| Compound | Space group | Case | Theory | Remark | Result |
|---|---|---|---|---|---|
| polar Pca2_1 ZrO<sub>2</sub>(001) slab between the (110) faces of two molybdenum electrodes shorted together | - | 8 cation planes thick, bcc Mo strained to fit the film, abrupt single-domain model, polarization counted from cubic fluorite, with 1/2 O added and 1/2 H added for each outermost cation at its top interface, polarized away from the top interface, planes counted from the interface that the polarization points away from | r²SCAN+rVV10 | not checked against measurements | out-of-plane polar offset Δz(cation–anion) at cation plane 1 0.32 Å; out-of-plane polar offset Δz(cation–anion) at cation plane 2 0.28 Å; out-of-plane polar offset Δz(cation–anion) at cation plane 3 0.29 Å; out-of-plane polar offset Δz(cation–anion) at cation plane 4 0.29 Å; out-of-plane polar offset Δz(cation–anion) at cation plane 5 0.30 Å; out-of-plane polar offset Δz(cation–anion) at cation plane 6 0.30 Å |
| 4H-SiC | P63mc | interstitial C next to interstitial C, net spin 0 μB at charge +2 and 1 μB at charge +1 | DD-r²SCAN | such values missed their lab check | E<sub>rel</sub> (q = +2, from the q = +1 geometry) 0.48 eV; Huang–Rhys factor in charge state +2, starting from the geometry of charge state +1 6.1; effective vibrational energy ħΩ of the charge +2 state along the +2/+1 configuration coordinate 74 meV; E<sub>rel</sub> (q = +1, from the q = +2 geometry) 0.61 eV; Huang–Rhys factor in charge state +1, starting from the geometry of charge state +2 6.6; effective vibrational energy ħΩ of the charge +1 state along the +2/+1 configuration coordinate 90 meV |
| ordered GeSe<sub>0.75</sub>S<sub>0.25</sub> | P-1 | Sn<sub>Se</sub> defect, an ordered alloy, on the 2i site with 3 Ge neighbours at a mean 2.57 Å | HSE | - | r<sub>min</sub>(Sn–Ge), charge state q = +4 2.71 Å; off-center displacement of Sn (charge state +4) 1.76 Å; r<sub>min</sub>(Sn–Ge), charge state q = +2 2.67 Å; off-center displacement of Sn (charge state +2) 0.70 Å; r<sub>min</sub>(Sn–Ge), charge state q = 0 2.69 Å; off-center displacement of Sn (charge state 0) 0.17 Å |
| aqueous-phase hydrolysis of the Ge-O linkage by H<sub>3</sub>O⁺ in the Ge(OGeH<sub>3</sub>)<sub>2</sub>(OH)-OGeH<sub>3</sub> cluster representing GeO<sub>2</sub> | - | 3 further explicit waters, etchant at 1 mol/L, associative path | r²SCAN-D4/SMD//B3LYP-D4 | this method missed its lab check; probably too high, as the hydronium must stay beside the bond | free energy of the pre-reaction complex with respect to the isolated reactants at 25 °C 11.7 kJ mol⁻¹; Gibbs energy of activation for TS1 measured from the separated reactants (Ge-O formation and H transfer, 25 °C) 37.2 kJ mol⁻¹; free energy of intermediate 1 (adduct) at 25 °C with respect to the separated reactants 31.9 kJ mol⁻¹; Gibbs free energy change from the separated reactants to the second intermediate, an adduct, at 25 °C 34.0 kJ mol⁻¹; Gibbs energy of the third reaction intermediate (adduct) minus the summed Gibbs energies of the individual reactants at 25 °C 44.2 kJ mol⁻¹; ΔG for forming the fourth intermediate, an adduct, from the isolated reactants at 25 °C 38.2 kJ mol⁻¹ |
| amorphous mixed oxide of indium, gallium and zinc in the atomic proportions 2:3:1 | - | O atom (bonded to 1 In and 2 Ga; 3.83 Å from the defect) at interstitial H (charge -1; as H on metal; nearest metals Ga at 1.6 Å, In at 2.0 Å, Zn at 3.0 Å, Ga at 3.1 Å and In at 3.5 Å) | HSE06 on r²SCAN geometries | such values missed their lab check; a learned potential made the glass; usually not the lowest form at this charge; includes a lasting rearrangement of the glass | ¹⁷O quadrupole coupling C_Q (eQV_zz/h) 5.95 MHz |
| inward diffusion of O at the Si/Ti-terminated C54-TiSi2(131) surface | - | axes a < b < c, the most weakly bound atom of an adsorbed layer of 9.5 O atoms/nm² (7 per cell), with the others left on the surface, from its most stable site up to 2.15 Å deep to that 2.15 to 4.3 Å deep | rev-vdW-DF2 | not checked against measurements; a lower route may have been missed; not the effective barrier, as the route passes a lower minimum that would trap the atom | saddle-point energy relative to the initial site, ZPE not included 2.27 eV |
| a-Hf<sub>2</sub>Si<sub>2</sub>O<sub>5</sub>N<sub>2</sub> | - | reaction Hf-O + H2 → Hf-H + H-O of one molecule with one Hf-O bond, at one 2.17 Å bond picked as typical, with the attacked Hf bonded to 6 O and 1 N, and the leaving O to 1 Si and 2 Hf at angles of 98° and 121° to the bond, at the transition state | r²SCAN+rVV10 | a learned potential made the glass; other bonds change too; the attacked bond doesn't fully break | net charge on the attacked Hf by Bader partitioning 2.53 e; Bader charge of the leaving oxygen -1.47 e; Bader effective charge of the attacking H atom from the molecule -0.53 e; Bader charge on the transferred H atom 0.55 e |
| reaction Ti(CH3)2Cp2(g) + SiCl4(g) → TiSi(s) + 6 C2H2(g) + 4 HCl(g) | - | - | r²SCAN+rVV10//rev-vdW-DF2 | this method missed its lab check, putting depositions too far uphill | ΔE<sub>elec</sub> of reaction 18.21 eV; ΔG at 200 °C with each gas at 1 bar 11.33 eV; ΔG at 300 °C with each gas at 1 bar 10.08 eV; ΔG at 400 °C with each gas at 1 bar 8.82 eV |
| hydroxylated monoclinic ZrO<sub>2</sub>(-111) surface (4.5 bridging OH/nm²) | - | O atom (bonded to C and Si, and to Zr of the surface; accepting an H bond from O; one of 3 alike) of intact adsorbed Si(nPr)(OMe)3, coverage 0.75 per nm² | r²SCAN on r²SCAN+rVV10 geometries | a bond of the surface opens | O Bader charge (ground state) -1.38 e; final-state partial charge on O from Bader analysis, including the charge of the core hole -0.81 e; ΔN<sub>Bader</sub> of the adsorbate (core-hole state minus ground state, overestimates charge transfer) 0.15; spread of the O 1s initial-state shifts across like atoms (highest minus lowest) 0.21 eV |
| amorphous indium-zinc oxide (1:5 In:Zn) | - | O atom (bonded to 4 Zn; 3.42 Å from the defect) at interstitial H (charge -1; as a hydroxyl; nearest metals Zn at 2.2 Å, Zn at 2.3 Å, Zn at 2.4 Å, Zn at 2.4 Å and Zn at 2.5 Å) | LAK on r²SCAN geometries | such values missed their lab check; a learned potential made the glass; metals trap two of the electrons, and in HSE06 such forms are almost never as stable as charge +1; includes a lasting rearrangement of the glass | ¹⁷O quadrupole coupling C_Q (eQV_zz/h) 2.15 MHz |
| h-BN | - | Vac<sub>N</sub>-C<sub>B</sub>, at the measured lattice, charge +1, spin 1/2, about C2v symmetry | PBEsol on HSE06 geometries | - | total spin population on the B atoms 0.38 electrons; total spin population on the C atoms 0.54 electrons; total spin population on the N atoms 0.09 electrons |
| (001)-oriented Si with an otherwise H-saturated 2×1 surface reconstruction | - | reaction SnH3* + H* → SnH2* + H2(g) (elimination from an adsorbed fragment; the group's H leaves with the other site's H) at the two atoms of one dimer (Si-SnH3 and Si-H), 2.36 nm² cell | r²SCAN+rVV10 | the path's product lies well above the lowest | Δμ<sub>z</sub> per cell (z outward, surface after the step minus surface before, any gaseous product removed) 0.02 e Å |
| (Li, P) co-doped layered hexagonal AlN with 8.33% Li and 8.33% P on the cation sites, layers held flat | - | stress-free, one quasi-random Al40Li4P4N48 cell | r²SCAN+rVV10 | not checked against measurements | lattice parameter a 3.285 Å; unit-cell dimension along the c axis 4.110 Å |
| amorphous mixed oxide of indium, gallium and zinc in the atomic proportions 1:2:1 | - | O atom (bonded to 1 In and 2 Ga at 1.81 to 2.13 Å), defect-free, quenched sample 5 | LAK on r²SCAN geometries | such values missed their lab check; a learned potential made the glass | ¹⁷O quadrupole coupling C_Q (eQV_zz/h) 3.94 MHz |
| SiH<sub>3</sub>SiHSiH<sub>3</sub> adsorbed on the silicon-terminated (112) face of tetragonal MoSi<sub>2</sub> already covered with 8.1 chlorine atoms per square nanometer | - | 1.24 nm² cell | RPBE//rev-vdW-DF2 | the same calculation in rev-vdW-DF2 missed its lab check on clean surfaces; the surface itself rearranges; the layer rearranges into a higher form than its reference, and a lower one may exist; the layer has a lower arrangement that the search missed; may include a further rebuilding of the surface | ΔE<sub>form</sub> (ref. SiH<sub>4</sub>(g) and H<sub>2</sub>(g)) 1.02 eV; ΔΔE_ads vs. clean surface (positive = weaker binding) 1.30 eV |
| undercoordinated Si atom with two Si neighbours and one O neighbour near the interface of an Al-doped HfO<sub>2</sub>/SiO<sub>2</sub> stack on Si(001) | - | 0.4 Å into the Si from interface 4, the lower (001) face of Si against SiO2, total charge 0, reaction: Si• + H2 → Si-H + H | r²SCAN+rVV10 | one path at one site in one model; the released atom ends up bonded, not free; an end point may not be fully relaxed; the path dips below its start; the reactants have a lower arrangement; the same calculation in HSE06 missed its lab check | energy change of the reaction (products minus reactants) -0.11 eV |
| reaction CoCp(CO)2* → Co(cyclo[CCHCHCHCH])(CO)2* + H* on Co/Si-terminated CoSi(100) precovered with 5.1 CH3 per nm² | - | 1.56 nm² cell | harmonic transition-state theory on optB88-vdW//rev-vdW-DF2 | the same calculation in rev-vdW-DF2 missed its lab check on clean surfaces' barriers; may be too fast, as any rise to the separated fragments isn't counted | log10(k<sub>f</sub>/s⁻¹) at 200 °C 10.6; log10(k<sub>f</sub>/s⁻¹) at 300 °C 10.9; log10(k<sub>f</sub>/s⁻¹) at 400 °C 11.2; log10 of the reactive sticking coefficient at 300 °C, neglecting site blocking by the layer 0.0 |
| aqueous oxidation of the Si-H bond of SiH(NH2)2-H (a cluster model of hydrogen-rich nitride or polysilazane) by peracetic acid | - | 3 further explicit waters, etchant at 1 mol/L, multistep oxidation | ωB97M-V/C-PCM//B3LYP-D4 | this method missed its lab check; no saddle was found, so a constrained structure stands in for it; in ωB97M-V/SMD it lies below a neighboring minimum, so is no barrier from that side | ΔG‡(TS1) vs. separated reactants (Si–O formation, 25 °C) 33.8 kJ mol⁻¹ |
| hydroxylated α-Al<sub>2</sub>O<sub>3</sub>(0001) slab bearing 15.3 bridging OH per square nanometer of surface | - | band of the Hf-Cl stretch of Cl bonded to Hf (one mode per cell) at the reacting site before the step O-H* + (O)2HfCl2* → (O)3HfCl* + HCl (earlier: HfCl4 binds at O-H and loses Cl as HCl, then the grafted group loses Cl as HCl to another O-H), 1.4 nm² cell | r²SCAN+rVV10 | less sure, as it couples to atoms that were held | band composition (share of the assigned motion) 73 % |
| F-43m ZnTe host with aluminum incorporated at 3.12% of the zinc lattice positions (5.6×10²⁰ cm⁻³) | - | periodic array of neutral dopants, at the undoped r2SCAN+rVV10 lattice, no spin-orbit coupling | TASK on r²SCAN geometries | not checked against measurements; the sampled k-points may miss some valleys | electron Fermi energy referenced to the conduction band edge 0.462 eV |
| fluorine-doped anatase TiO<sub>2</sub> (I41/amd), 0.781% O-site substitution, 4.6×10²⁰ cm⁻³ | - | periodic array of neutral dopants, at the undoped r2SCAN lattice, no spin-orbit coupling | TASK on r²SCAN geometries | not checked against measurements | electron Fermi energy referenced to the conduction band edge 0.197 eV |
| polar orthorhombic (Pca21) Hf0.5Zr0.5O2 with Al on 3.12% of the cation sites and P on 3.12% of the cation sites | - | stress-free, one quasi-random Hf15Zr15AlPO64 cell, uniform polarization reversal through the tetragonal structure | r²SCAN | the same calculation in r2SCAN+rVV10 missed its lab check; the tetragonal structure is distorted; real films switch at far lower fields | intrinsic coercive field from the maximum slope of the switching path, forward 44.3 MV/cm; intrinsic coercive field from the maximum slope of the switching path, backward 21.5 MV/cm |
| gaseous SiMe3(NHtBu) | - | name: (tert-butylamino)trimethylsilane | binary-encounter-Bethe (BEB) theory on G0W0 levels//ωB97X-D3(BJ) | not checked against measurements | electron-impact ionisation rate coefficient for Maxwellian electrons at kT = 2 eV 6.1e-16 m³/s; electron-impact ionisation rate coefficient for Maxwellian electrons at kT = 3 eV 5.1e-15 m³/s; electron-impact ionisation rate coefficient for Maxwellian electrons at kT = 5 eV 3.5e-14 m³/s; electron-impact ionisation rate coefficient for Maxwellian electrons at kT = 10 eV 1.9e-13 m³/s |
| fluorinated wurtzite ZnO(0001), with 5.6 bridging F per nm² | - | etch step *ZnF2 + HF(g) → *ZnF2-F + H (on 1 O), where F is shared with Zn and Zn (HF splitting its H-F bond), 1.08 nm² cell | r²SCAN+rVV10 | the polar slab has an unscreened field | ΔZPE_ads (before reaction) 0.05 eV; zero-point energy correction to the reaction energy relative to the separated reactants 0.10 eV |